[HSEsol] PtCs2Sb2 (Cmcm): formation energy = -0.6 eV/atom
[GGA-PBE] CsTlSe2 (C2/c): formation energy = -0.7 eV/atom
[r²SCAN] Co3F8 (Cmmm): formation energy = -2.2 eV/atom
[HSE] PdMnK2F6 (Fm-3m): formation energy = -2.5 eV/atom
[r²SCAN] Ga4Ir4Ca (I4/mmm): formation energy = -0.6 eV/atom
[r2SCAN+rVV10] PtCs2Te (P-3m1): formation energy = -0.7 eV/atom
[r²SCAN] CrH2 (Pnma): formation energy = 0.1 eV/atom
[r2SCAN+U] MoVO3 (R-3): formation energy = -2.2 eV/atom